Calculations on VTiHfN₃ (space group P3̄m1) (P3̄m1-ordered, unlike-pair fraction 33%) with WC (remark: doubtful: it includes the strain energy of another functional's geometry) yield an energy relative to the P3m1 order of 1.015 meV/atom.
Calculations on FeCuP₂O₇ (space group C2) with MACE-MPA-0 (machine-learned potential) yield a shear modulus (Hill average) of 29.88 GPa, a Young's modulus (Hill average) of 80.64 GPa, a Poisson's ratio (Hill average) of 0.349, a longitudinal speed of sound in a polycrystal of 5.788 km/s, a transverse speed of sound in a polycrystal of 2.784 km/s and an elastic Debye temperature of 413.0 K.